Simulation summary

[PBEsol] Cu3Mg2Ni (space group R-3m): formation energy from the elements = -0.16 eV atom⁻¹
[LDA] NbW2Se2Te4 (space group P3m1) (remark: doubtful: it includes the strain energy of another functional's geometry): formation energy from the elements = -0.35 eV atom⁻¹
[PBEsol] In3NSb2 (space group Cm): formation energy from the elements = 0.20 eV atom⁻¹
[vdW-DF2] InS2Sc4Se (space group P2/m): formation energy from the elements = -1.39 eV atom⁻¹
[r²SCAN] Au2F7Zn2 (space group C2/m) (remark: doubtful: it includes the strain energy of another functional's geometry): formation energy from the elements = -1.65 eV atom⁻¹
[PET-MAD-S 1.6 (machine-learned potential)] ordered Hf0.2Ti0.8S2 (space group P-3m1) (remark: doubtful: it includes the strain energy of another functional's geometry): formation energy from the elements = -1.58 eV atom⁻¹
[HSE06] Mo2NbTe6 (space group P-6m2) (remark: doubtful: it includes the strain energy of another functional's geometry): formation energy from the elements = -0.39 eV atom⁻¹
[HSE06] Mo2Ru5Ti3 (space group P4/mmm) (remark: doubtful: it includes the strain energy of another functional's geometry): formation energy from the elements = -0.48 eV atom⁻¹
[r2SCAN+SOC] La6Zn4CdSi (space group Cmmm) (remark: doubtful: it includes the strain energy of another functional's geometry): formation energy from the elements = -0.39 eV atom⁻¹
[rSCAN] Au3In3Ni2Pd4 (space group P3m1) (remark: doubtful: it includes the strain energy of another functional's geometry): formation energy from the elements = -0.25 eV atom⁻¹
[PET-OMat-S (machine-learned potential)] BNiRh2Sc (space group P4/mmm): formation energy from the elements = -0.70 eV atom⁻¹
[optB88-vdW] CoNiZr (space group Cmcm): formation energy from the elements = -0.41 eV atom⁻¹
[r2SCAN+D4] ordered Na0.75Li0.25O (space group Amm2) (remark: doubtful: it relaxed to a cell whose proportions differ from the given one's by over 8%): formation energy from the elements = -1.25 eV atom⁻¹
[r²SCAN] CdSn4Te5 (space group I4) (remark: doubtful: it includes the strain energy of another functional's geometry): formation energy from the elements = -0.28 eV atom⁻¹
[r²SCAN] Pt2SSe5Sn (space group P3m1) (remark: doubtful: it includes the strain energy of another functional's geometry): formation energy from the elements = -0.43 eV atom⁻¹
[PBEsol] Co2Ga3Pt (space group P4/mmm): formation energy from the elements = -0.39 eV atom⁻¹